At the r2SCAN-L level, monoclinic Ti3Se4 (C2/m, #12) (applied [010]–[001] shear of +1.2%) (remark: doubtful) shows a max. atomic spin moment m_s of 0.551 μ_B. At the HSE level, cubic TiGa7 (Fm-3m, #225) (at the lattice parameters of TiAl7) shows a calculated energy gap of 0.00 eV. At the MEAM (force field) level, cubic MnNi7 (Im-3m, #229) (remark: without LO-TO splitting) shows a highest optical phonon frequency at Γ of 329 1/cm. According to r²SCAN, tetragonal CoRu8 (I4/mmm, #139) (at the lattice parameters of CoNi8) has a calculated energy gap of 0.00 eV.